monoclinic cesium thallium strontium bromide Cs2TlSrBr5 in Pm, monoclinic / r2SCAN meta-GGA / net magnetic moment: 0.00 μB per atom
GdTa3O2N4 in Amm2 / GGA-PBE / net magnetic moment: 0.55 μB per atom
orthorhombic rubidium phosphide Rb2P3 in Fmmm, orthorhombic / r2SCAN+rVV10 / net magnetic moment: 0.00 μB per atom
Na2BeCl4 in Fddd / r2SCAN meta-GGA / net magnetic moment: 0.00 μB per atom